First-principles data

compound; functional; remark; V_W formation energy [eV]; energy required to form a W self-interstitial [eV]
W self-diffusion along the Σ9 (114)[1-10] symmetric tilt grain boundary in bcc W; RPBE; the same calculation in r2SCAN missed its lab check; 1.97; 1.77